Calculated properties

We ran DFT-HSE06 on CdKRbO2(110) in I4mm, No. 107 (11.3 Å thin film) and found that its mean distance to the closest neighbouring atom is 2.277 Å, its vertical distance between the film's topmost and bottommost nuclei is 8.809 Å and its closest atom–atom distance is 1.970 Å.

We ran DFT-r2SCAN on a sheet of W2SnTeS3Se2 and found that its mean distance to the closest neighbouring atom is 2.497 Å, its thickness between the outermost atoms is 3.802 Å, its length of lattice vector a is 3.321 Å, its lattice parameter b is 19.02 Å, its S–neighbour distance averaged over the 3 closest atoms is 2.491 Å and its Te–neighbour distance averaged over the 3 closest atoms is 3.032 Å.